SrPdAuSn2(100) surface in P4/nmm, 7.0 Å film | GGA-PBEsol | calculated E_gap: 0.00 eV
TaNbSn in I4mm, (100) surface, 5.3 Å film | HISS+SOC | calculated E_gap: 0.00 eV
La3Ni3Ge2, (001) film, about 8 Å thick (on the ordered crystal's own axes) | BLYP | calculated E_gap: 0.00 eV
CrIr3Ru2 in Amm2 | LAK | calculated E_gap: 0.00 eV
Ca2Zn2SiGe in P-6m2 | HSEsol | calculated E_gap: 0.00 eV
La3Sb(311) surface in Pm-3m, 8.9 Å film | HISS | calculated E_gap: 0.00 eV
TaNbWMo3 in P2_1/m | HSEsol | calculated E_gap: 0.00 eV
HfPtCuIn in F-43m | HSE06 hybrid DFT | calculated E_gap: 0.00 eV
Ir3Rh(100) surface in I4/mmm, 7.6 Å film | BLYP | calculated E_gap: 0.00 eV
ordered In0.5Al0.5Se(010) surface in P-1, 20.2 Å film | DFT-LDA | calculated E_gap: 0.80 eV
ordered AlP0.4As0.6 in Imm2 | r2SCAN+D3(BJ) | calculated E_gap: 1.68 eV
HfZrTi2S8 in C2/m, sheet, 2 layers | HISS | calculated E_gap: 1.59 eV
GeSi3C in R-3m | HISS (remark: doubtful) | calculated E_gap: 0.25 eV
Hf3Ti2TaN6(010) surface in C2/m, 4.7 Å film | HISS | calculated E_gap: 0.00 eV
Pd2NiSb6(10-10) surface in P-31m, 5.7 Å film | HSE06 hybrid DFT | calculated E_gap: 0.00 eV
RaI2Br2 in P1 | GGA-PBEsol | calculated E_gap: 1.62 eV